Simulation summary

Calculations on the band of the Hf-O stretch of OH bonded to Hf (mixed with the bend of OH bonded to Hf; the 2nd highest in wavenumber of 3 such; one mode per cell) at the reacting site before the step Hf-O-H* + GaMe3 → Hf-O-GaMe2* + CH4 (earlier: HfCl4 binds at O-H and loses Cl as HCl, then H2O replaces the grafted group's Cl with OH, releasing HCl (three times)) on α-cristobalite SiO2(101) surface with 4.9 single silanol groups per nm² (lateral cell size 1.6 nm²) with DFT-PBEsol (remark: not checked against measurements; less sure, as it couples to atoms that were held) yield an IR intensity per cell with the field normal to the surface of 1.7 km/mol.